First-principles data

harmonic transition-state theory on RPBE//rev-vdW-DF2 predicts that the reaction CoH(PF3)4* → CoH(PF3)3* + PF3* on Si-terminated CoSi2(111) precovered with 2.7 N(CH3)2 per nm² (slab area 1.49 × 10⁻¹⁴ cm² per cell) (remark: may be too fast, as any rise to the separated fragments isn't counted) has a log10 of the reaction probability per collision from the gas (300 °C, if the layer doesn't block it) of -25.4. HISS + one-dimensional multiphonon theory with HSE06 coupling predicts that C at the O position (C_O) in baddeleyite (O2Zr) (O site type: 3 × Zr at mean 2.09 Å, spin polarization 0 μB at q = +4 and 1 μB at q = +3) (remark: it has rearranged away from the named sites; from an extrapolated curve; other routes probably dominate; such values missed their lab check badly, and real capture can be far faster) has a direct multiphonon capture cross-section at 300 K (electron capture at charge +4) of 1.4e-18 cm². transition-state theory on r2SCAN+rVV10 with PBEsol's prefactor predicts that a single Nb adatom at a close-packed step on vicinal Rh(100) (remark: this method missed its lab check on barriers; the program warned about an electronic state; the slab's magnetism may be an artefact) has a rate per path of hopping along the step's foot (25 °C) of 0.026 s⁻¹, a rate per path of hopping along the step's foot (100 °C) of 19 s⁻¹, a rate per path of hopping along the step's foot (250 °C) of 36000 s⁻¹ and a rate per path of hopping along the step's foot (400 °C) of 2.3e+06 s⁻¹. r2SCAN+rVV10 predicts that a gain peak (mostly the O-H stretch of hydrogen-bonded OH bonded to Ga and In) in the infrared difference spectrum (after less before, reacting groups only, field normal to the surface, 20 cm-1 line width) of the step O-H* + HfCl4 → O-HfCl3* + HCl on InGaZnO4 (amorphous, surface OH: 6.9 nm⁻²) (computational cell 1.2 nm² in area) (remark: such values missed their lab check in r2SCAN+rVV10; one small patch, and a learned potential made the glass; the product may have lower forms) has a harmonic wavenumber of 3249 cm-1. r2SCAN+rVV10 gives a bilayer of MoSiGeN4 (N-Ge-N-Mo-N-Si-N from the bottom) on WSi2N4 sliding from AbBcBbA BcCaCcB to AbBcBbA CaAbAaC stacking (sites lettered from the bottom, anions in capitals, strained to a common lattice) (remark: not checked against measurements) an interlayer binding energy (in AbBcBbA BcCaCcB stacking) of 27.40 meV/Å², a sliding barrier (out of AbBcBbA BcCaCcB stacking) of 15.95 meV per unit cell, a sliding barrier per area (out of AbBcBbA BcCaCcB stacking) of 2.165 meV/Å², a sliding barrier (out of AbBcBbA CaAbAaC stacking) of 11.76 meV per unit cell and a peak interlayer shear stress (out of AbBcBbA BcCaCcB stacking) of 617 MPa. PBEsol on HSE06 geometries gives the Zn-Cr pair (Zn_Si–Cr_i) in diamond cubic Si (Fd-3m) (charge +1, spin 3/2, about C3v symmetry, nucleus: Si with 4 Si at 2.36 to 2.40 Å and 1 Cr at 2.87 Å, 2.87 Å from the atom with the most spin, mean of 3 alike) (remark: may be spin-contaminated; the isotropic part lacks core polarization) an isotropic ²⁹Si hyperfine coupling a of -1.34 MHz and an axial ²⁹Si hyperfine coupling b (A∥ = a + 2b) of -1.61 MHz. rev-vdW-DF2 gives the band of the Ru-O stretch of O bonded to Mo and Ru (mixed with the Mo-Cl stretch of Cl bonded to Mo; the higher in wavenumber of 2 such; one mode per cell) at the reacting site after the step MoO2Cl2 → MoO2Cl* + Cl* on clean Ru(0001) (computational cell 1.0 nm² in area) (remark: such values missed their lab check in r2SCAN+rVV10; the product may have lower forms) a harmonic wavenumber of 418 cm-1. ωB97M-V/SMD//B3LYP-D4 gives the second transition state in the aqueous cleavage of the Si-O bond of Si(CH3)F2-OSiH3 (a cluster model of a low-k organosilicate) by water (helped by H3PO4) (3 further explicit waters, etchant at 1 mol/L, associative path; at this point: H transfer) a Si-O Wiberg bond order (bond to the leaving group) of 0.48, an intrinsic atomic orbital charge on the central Si of 1.87 e and an intrinsic atomic orbital charge on the leaving O of -0.99 e. PBEsol on HSE06 geometries gives the Ba-vacancy pair (Ba_Hf–V_O) in m-HfO2 (charge +1, spin 1/2, on the O site with 3 Hf at a mean 2.08 Å, about C1 symmetry, nucleus: Hf with 7 O at 2.06 to 2.25 Å, 3.39 Å from the atom with the most spin) (remark: this charge is never the stable one; the isotropic part lacks core polarization) an isotropic ¹⁷⁷Hf hyperfine coupling a of -5.56 MHz and an axial ¹⁷⁷Hf hyperfine coupling b (A∥ = a + 2b) of -0.11 MHz. r2SCAN+rVV10 gives the band of the C-C stretch of CH2 bonded to C and Ru (mixed with the C-C stretch of CH3 bonded to C; one mode per cell) at the reacting site after the step Ru(dmbd)(CO)3 → Ru(dmbd)(CO)2* + CO* (dmbd = 2,3-dimethylbutadiene) on clean Mo(110) (computational cell 1.1 nm² in area) (remark: the product may have lower forms) a mean length of the stretching bonds of 1.429 Å, a Cartesian force constant between the bond's two atoms (along the bond) of 28.1 eV/Å² and a share of the named motion in the band of 51 %. r²SCAN predicts that an O atom (bonded to 3 In; 3.76 Å from the defect) at interstitial H (charge +1; as a hydroxyl; nearest metals In at 2.3 Å, Ga at 2.4 Å, Ga at 2.7 Å, In at 3.0 Å and In at 3.2 Å) in a-In-Ga-O (cation ratio In:Ga = 2:1) (remark: such values missed their lab check; a learned potential made the glass) has a quadrupole coupling C_Q of ¹⁷O of 2.64 MHz and a field-gradient asymmetry η of 0.34. HSE06 on r2SCAN geometries predicts that the metal atom (of those within 4 Å) whose 1s level changes most at interstitial H (charge +1) in a-Ga-Zn-O (cation ratio Ga:Zn = 5:1) (remark: such values missed their lab check; a learned potential made the glass; some sites include a lasting rearrangement of the glass) has a size of the quadrupole coupling C_Q of ⁶⁷Zn (mean over the 3 sites where it's bonded to 5 O) of 13.5 MHz, a size of the quadrupole coupling C_Q of ⁷¹Ga (mean over 22 sites where that is Ga) of 20.6 MHz, a size of the quadrupole coupling C_Q of ⁷¹Ga (lowest of 22 sites where that is Ga) of 10.3 MHz, a size of the quadrupole coupling C_Q of ⁷¹Ga (highest of 22 sites where that is Ga) of 33.8 MHz, a scatter (1σ) of the size of the quadrupole coupling C_Q of ⁷¹Ga (over 22 sites where that is Ga) of 6.7 MHz and a size of the quadrupole coupling C_Q of ⁷¹Ga (mean over the 16 sites where it's bonded to 4 O) of 22.0 MHz. transition-state theory on rev-vdW-DF2//r2SCAN+rVV10 predicts that the reaction Si2H6(g) → SiH3* + SiH3* (dissociative adsorption; SiH3 goes to the In atom and SiH3 to the P atom) at two bonded surface atoms (bare In and bare P) on (111)A-oriented InP with a clean 2×2 surface (slab model with a 1.80 nm² lateral cell) (remark: r2SCAN+rVV10 missed its lab check on barriers) has a log10 of the rate of crossing the barrier in s⁻¹ (from the gas at 1 Torr, per free site, 400 °C) of -6.2, a log10 of the rate of crossing the barrier in s⁻¹ (from the gas at 1 Torr, per free site, 550 °C) of -4.7, a log10 of the rate of crossing the barrier in s⁻¹ (from the gas at 1 Torr, per free site, 700 °C) of -3.7, a log10 of the rate constant of crossing the barrier in s⁻¹ (from the adsorbed state, 400 °C) of 1.9, a log10 of the rate constant of crossing the barrier in s⁻¹ (from the adsorbed state, 550 °C) of 3.7 and a log10 of the rate constant of crossing the barrier in s⁻¹ (from the adsorbed state, 700 °C) of 5.0. r2SCAN with HSE06 band edges predicts that W at the C position (W_C) in orthorhombic CN4Si2 (Aea2) (remark: spin-orbit coupling matters here, and is left out; less sure for a partly filled d or f shell; a charge may not be stable; an unsure finite-size correction; the carriers may be the host's own; the host's gap may be too narrow) has a transition level above valence band (-3/-4) of 5.56 eV and a transition level below conduction band (-3/-4) of 0.21 eV. r2SCAN on HSE06 geometries gives the Y-vacancy pair (Y_Al–V_Al) in sapphire (Al2O3) (charge 0, spin 1/2, about C1 symmetry, nucleus: Al with 6 O at 1.83 to 1.98 Å, 1.98 Å from the atom with the most spin) (remark: a lower, rearranged state exists; the isotropic part lacks core polarization) an isotropic ²⁷Al hyperfine coupling a of -12.2 MHz and an axial ²⁷Al hyperfine coupling b (A∥ = a + 2b) of 0.72 MHz. GGA-PBEsol gives Cu GB diffusion in fcc Ir (along the Σ3(111)[1-10] STGB) (remark: the same calculation in r2SCAN missed its lab check) a migration barrier of the pair of substitutional Cu and a vacancy on Ir sites (along [1-10]) of 2.16 eV and a migration barrier of the pair of substitutional Cu and a vacancy on Ir sites (along [11-2]) of 2.16 eV. PBE0-D3(BJ)//ωB97X-D3(BJ) predicts that the pre-reaction complex of the gas-phase protolysis In(CH3O)2F + CH3OH → In(CH3O)3 + HF (multiplicity = 1) (remark: not checked against measurements) has an enthalpy at 298 K relative to the separated reactants of -78.4 kJ/mol. r²SCAN predicts that NbAl3 (I4/mmm) (D022 structure, in biaxial tension in (100), equal strains in the plane, free along its normal) has a stiffness of the softest long-wavelength acoustic wave (at 6% biaxial strain) of 56.0 GPa and a stiffness of the softest long-wavelength acoustic wave (at 8% biaxial strain) of 41.7 GPa. ωB97M-V/SMD//B3LYP-D4 with no outer waters predicts that the substitution equilibrium [TiO(OH)4]²⁻ + C4H6O5 ⇄ [Ti(C4H3O5)(OH)3]²⁻ + 2 H2O in aqueous medium (ligand, in any protonation state: L-malate) (remark: not checked against measurements, and ωB97M-V/SMD's mean absolute error on binding constants is 9.3 log units) has a log10 of the equilibrium constant at 25 °C of 24.9 and a standard Gibbs energy of reaction at 25 °C of -142.2 kJ/mol. PBE0-D3(BJ)//ωB97X-D3(BJ) predicts that the gas-phase dissociation MoCl(NCMe)2 → MoCl(NCMe) + MeCN (NCMe: acetonitrile) (remark: not checked against measurements; a ground state's spin is unsure) has a bond dissociation energy at 0 K of 1.98 eV. RPBE predicts that Co substituting for Ni at the Σ5 (210)[001] symmetric tilt grain boundary in CsCl-type NiAl (one solute atom per 0.73 nm²) (remark: not checked against measurements) has a segregation energy from a substitutional site in bulk NiAl (negative if bound) (most stable site) of 0.02 eV. HSE gives Ca on Al's site next to Li on Al's site in wurtzite AlN (P63mc) (in its lowest form at each charge) (remark: not checked against measurements) a relaxation volume (charge -2, Fermi level at the valence band top) of 15.3 Å³, a relaxation volume (charge -2, Fermi level at the conduction band bottom) of 1.3 Å³, a slope of the formation energy with tensile biaxial strain in the (001) plane (charge -2, Fermi level at the valence band top) of -620 meV/%, a slope of the formation energy with tensile strain under uniaxial stress along [100] (charge -2, Fermi level at the valence band top, minimum over orientations) of -222 meV/% and a slope of the formation energy with tensile strain under uniaxial stress along [100] (charge -2, Fermi level at the valence band top, maximum over orientations) of -217 meV/%. r2SCAN+rVV10 gives a C atom (in a molecule with no bond to the surface; bonded to 4 C; one of 2 alike) of intact adsorbed 2,2,6,6-tetramethyl-3,5-heptanedione (enol) on α-cristobalite SiO2(101) with 2.4 OSiMe3 and 2.4 OH per nm² (coverage 0.61 per nm²) (remark: one of several forms of this termination) a shortest bond length C-C of 1.52 Å, a longest bond length C-C of 1.54 Å and a height above the adsorbate-free surface's top heavy atom of 0.4 Å. HSE gives interstitial C in ZnTe (F-43m) (remark: a lower state may be missing; spin-orbit coupling matters here, and is left out; this method missed its lab check) a transition level above valence band (-1/-2) of 1.77 eV and a transition level below conduction band (-1/-2) of 0.56 eV. PBEsol ΔSCF on HSE06 geometries predicts that an O atom (bonded to 4 Zr at 2.04 to 2.30 Å; 2.4 Å from the defect's centre; 6.0 Å into the amorphous ZrO2 from the other interface) at an O vacancy (charge +1; spin moment 1 μB; 5.7 Å into the amorphous ZrO2 from the interface) in a stack of a-ZrO2/a-Al2O3 stack (remark: atoms' shifts narrowly missed their lab check; one small model of the interface) has an initial-state part of the O 1s shift (relative to the same atom without the defect) of 0.44 eV and a final-state (screening) part of the O 1s shift (relative to the same atom without the defect) of -0.03 eV. HSE06 on r2SCAN geometries gives a Zn atom (bonded to 5 O; to 4 O without the defect; 3.43 Å from the defect) at an O vacancy with one H 2.9 Å away (charge -1; as H on metal; the missing O was bonded to 2 In and 2 Ga; the metals nearest to the vacant site are Zn at 0.9 Å, In at 2.2 Å, In at 2.4 Å, Ga at 2.6 Å and Zn at 3.4 Å) in amorphous phase of In-Ga-Zn-O with 2:3:1 cation stoichiometry (remark: such values missed their lab check; a learned potential made the glass; metals trap two of the electrons, and in HSE06 such forms are almost never as stable as charge +1) a quadrupole coupling C_Q of ⁶⁷Zn of -24.2 MHz. rev-vdW-DF2 predicts that H loss from Si3H8* to give SiH3SiH2SiH2* and H* on the Si-terminated (112) facet of tetragonal-phase MoSi2 already carrying 6.5 Br adatoms per nm² (slab area 1.24 × 10⁻¹⁴ cm² per cell) (remark: this method missed its lab check on clean surfaces' barriers; the layer has a lower arrangement that the search missed; the surface itself rearranges; the layer rearranges into a higher form than its reference, and a lower one may exist) has an energy of the transition state relative to the gas-phase reactant of 0.67 eV. r²SCAN gives an O atom (bonded to 2 In and 2 Zn; 3.15 Å from the defect) at an O vacancy (charge 0; the missing O was bonded to 4 Zn; nearest metals Zn at 1.6 Å, Zn at 1.8 Å, Zn at 1.8 Å, Zn at 2.2 Å and Zn at 2.7 Å) in a-In-Zn-O (cation ratio In:Zn = 1:5) (remark: not checked against measurements; a learned potential made the glass; it may ionize in a larger cell; with the core hole its sign may differ) an initial-state O 1s binding-energy shift (relative to its element's mean in the defect-free film) of 0.19 eV and an initial-state O 1s binding-energy shift (relative to the same atom without the defect) of -0.09 eV. r²SCAN gives H interstitial in 3:1:2 (In:Al:Zn) amorphous In-Al-Zn oxide (154-atom supercell, sample 6) (remark: a learned potential made the glass; the activation energy is too high, to judge by measurements on In-Ga-Zn oxides) a long-range migration barrier from the deepest site (charge +1) of 1.06 eV. r2SCAN + transition-state theory gives H interstitial in 3:1:2 (In:W:Zn) amorphous In-W-Zn oxide (155-atom supercell, sample 5) (remark: a learned potential made the glass; the activation energy is too high, to judge by measurements on In-Ga-Zn oxides) a log10 of the defect's diffusivity in cm²/s (charge +1, at 100 °C) of -17.9, a log10 of the defect's diffusivity in cm²/s (charge +1, at 200 °C) of -14.5, a log10 of the defect's diffusivity in cm²/s (charge +1, at 300 °C) of -12.3 and a log10 of the defect's diffusivity in cm²/s (charge +1, at 400 °C) of -10.8. RPBE//rev-vdW-DF2 gives SiH4(ad) → SiH3(ad) + H(ad) on RuSi(110) (CsCl prototype, Ru/Si-terminated) with TMM precoverage 2.1 nm⁻² (0.97 nm² cell, tmm: trimethylenemethane) (remark: the clean surface's value is doubtful) an energy of the transition state less that on the clean surface, both relative to the gas of -0.03 eV. harmonic transition-state theory on rev-vdW-DF2 gives the elementary step SiH3Cl* → SiH3* + Cl* on the Si-precovered (15.8 per nm²) Si-terminated PtSi(011) surface, axes b < a < c (slab area 1.58 × 10⁻¹⁴ cm² per cell) (remark: this method missed its lab check on clean surfaces' barriers; the surface itself rearranges; the layer rearranges into a lower form than its reference; the search may have missed a lower arrangement of the layer) a log10 of the backward rate constant in s⁻¹ (300 °C, per site at unit coverages) of -3.5.